Computed values

1. LaCl3(10-10), reaction La* + 3 Cl* + CF3COOH(g) → La vacancy + LaCl2(CF3COO)(g) + HCl(g) at a top La atom (originally bonded to 8 Cl), 1.96 nm² cell: rev-vdW-DF2//r²SCAN+rVV10 (remark: r2SCAN+rVV10 missed its lab check on which materials etch) overall reaction energy per atom removed 4.24 eV